Computed values

Formula	Case	Functional	Remark	a-axis soft-mode frequency [1/cm]	Soft-mode wavenumber along b [1/cm]	Frequency of the c-polarised soft phonon [1/cm]	Soft-mode dielectric strength normalised to the sum over all polar phonons (E ∥ a)	Δε_soft/ε_ion along b	c-axis soft-mode contribution normalized to the c-axis ionic dielectric constant
4-formula-unit SrTiO3 perovskite supercell with 1 Zr substituted for Ti	coherently strained (110) film, biaxial ε_∥ = +2%, P1 symmetry, referred to pseudocubic axes with b ≥ a	DFT-LDA	the same calculation in r2SCAN+rVV10 missed its lab check; for one orientation of the dopants; the cell is polar, so this may be a frozen ferroelectric's response; r2SCAN+rVV10 missed a lab check of how strain shifts anatase's soft mode; omits the quantum motion that keeps real SrTiO3 non-polar	51	95	261	0.30	0.12	0.33
rutile-type TiO2 with 1 substitutional Pb on the Ti sublattice and 1 vacancy on the O sublattice per 12-formula-unit cell	lowest-energy config. found, stress = 0, SG Pm, ideal rutile axes a ≤ b	r²SCAN+rVV10	this method missed its lab check; the rutile cell is partly reconstructed; the rutile cell can't hold a distortion that may lower it; the cell is polar, so this may be a frozen ferroelectric's response; undoped rutile TiO2 comes out much too soft	163	163	71	0.28	0.28	0.35
8-formula-unit anatase TiO2 supercell with 2 Ce substituted for Ti	single SQS, zero stress, space group P-1, ideal anatase axes with a ≤ b	DFT (PBEsol)	the same calculation in r2SCAN+rVV10 missed its lab check; the anatase cell is partly reconstructed	238	95	137	0.28	0.49	0.40
8-formula-unit anatase TiO2 supercell with 5 Sn substituted for Ti	single SQS, zero stress, space group P2, ideal anatase axes with a ≤ b	r²SCAN+rVV10	this method missed its lab check	267	267	312	0.18	0.18	0.20
a (001) superlattice of anatase TiO2 and ZrO2	2 and 2 cation planes in turn, stress-free, space group P21/m, the ideal anatase cell's axes a ≤ b	r²SCAN+rVV10	this method missed its lab check	51	168	303	0.19	0.11	0.10
anatase phase of TiO2	+2% biaxially strained (001) film, I41/amd structure, axes as in the parent anatase cell, taking a ≤ b	DFT (PBEsol)	the same calculation in r2SCAN+rVV10 missed its lab check; r2SCAN+rVV10 missed a lab check of how strain shifts anatase's soft mode	161	161	344	0.96	0.96	1
CaTiO3 (perovskite)	Pnma phase, (110) film biaxially strained by -2%, pseudocubic setting with a ≤ b	DFT-LDA	the same calculation in r2SCAN+rVV10 missed its lab check; r2SCAN+rVV10 missed a lab check of how strain shifts anatase's soft mode	102	102	191	0.46	0.46	0.33
Sr3Ti2O7 member of the Ruddlesden-Popper homologous series	(001) film at +2% biaxial strain, space group Fmm2, the ideal Ruddlesden-Popper cell's axes a ≤ b	r²SCAN+rVV10	this method missed its lab check; functionals give different space groups; the cell is polar, so this may be a frozen ferroelectric's response; r2SCAN+rVV10 missed a lab check of how strain shifts anatase's soft mode	85	85	198	0.42	0.42	0.27
perovskite BaTiO3 with 1 N for O and 1 F for O in 8 formula units	lowest arrangement found, stress-free, space group Cm, pseudocubic axes a ≤ b ≤ c	r²SCAN+rVV10	this method missed its lab check; the cell is polar, so this may be a frozen ferroelectric's response	100	100	162	0.11	0.11	0.15
anatase-type TiO2 with 3 Sc on the Ti sublattice and 1 Sc in interstitial positions per 12 formula units	lowest-energy configuration found, zero stress, space group P1, axes of the ideal anatase cell with a ≤ b	DFT (PBEsol)	the same calculation in r2SCAN+rVV10 missed its lab check; the cell is polar, so this may be a frozen ferroelectric's response	289	100	319	0.18	0.36	0.12
perovskite SrTiO3 with 1 Y for Ti and 1 F for O in 4 formula units	lowest arrangement found, stress-free, space group P1, pseudocubic axes a ≤ b ≤ c	DFT (PBEsol)	the same calculation in r2SCAN+rVV10 missed its lab check; the cell is polar, so this may be a frozen ferroelectric's response; omits the quantum motion that keeps real SrTiO3 non-polar	64	157	280	0.20	0.15	0.32
4-formula-unit SrTiO3 perovskite supercell with 3 Ba substituted for Sr	lowest arrangement found, (110) film at -2% biaxial strain, space group Pmm2, pseudocubic axes a ≤ b	DFT (PBEsol)	the same calculation in r2SCAN+rVV10 missed its lab check; for one orientation of the dopants; the cell is polar, so this may be a frozen ferroelectric's response; r2SCAN+rVV10 missed a lab check of how strain shifts anatase's soft mode; omits the quantum motion that keeps real SrTiO3 non-polar	180	180	108	0.19	0.19	0.11